Calculated properties

Within r2SCAN+rVV10//rev-vdW-DF2, Cl atom transfer from adsorbed SiCl₃CH₂CHCH₂ to the Si-terminated CoSi₂(111) surface, leaving SiCl₂CH₂CHCH₂* (remark: not checked against measurements) is found to have a ΔEr (each adsorbed species calculated separately) of -1.23 eV. The reaction SiMe2(tBu)(NMe2) → SiMe2(tBu)* + NMe2* (SiMe2(tBu)(NMe2) = (tert-butyl)(dimethylamino)dimethylsilane) on clean TiN(100) (lateral cell area: 1.16 nm²) was studied in rev-vdW-DF2//r2SCAN+rVV10 (remark: not checked against measurements), where its reaction energy from the separated reactants to the adsorbed products equals -0.23 eV. Within RPBE//rev-vdW-DF2, the bond scission of adsorbed RuO₃(OH) that gives RuO₄* and H* on ruthenium (0001) (remark: this method puts whole depositions too far uphill) is found to have a ΔEr (each adsorbed species calculated separately) of -0.01 eV. The reaction [C5H7O2]* + Hf(NMe2)4 → NMe2* + [C5H7O2]Hf(NMe2)3* (Hf(NMe2)4 = tetrakis(dimethylamido)hafnium) at a full inhibitor layer of acetylacetone (enol) (bound by Hacac + OH* → C5H7O2* + H2O; 2.8 per nm²) on model native oxide of Cu: Cu₂O(100), bridging OH coverage 5.6 per nm² (lateral cell area: 1.43 nm²) was studied in rev-vdW-DF2//r2SCAN+rVV10 (remark: not checked against measurements; a surface atom is drawn up, over an unknown barrier; in the adsorbed product the ligand only bridges to the surface), where its reaction energy from the separated reactants to the adsorbed products equals 0.19 eV.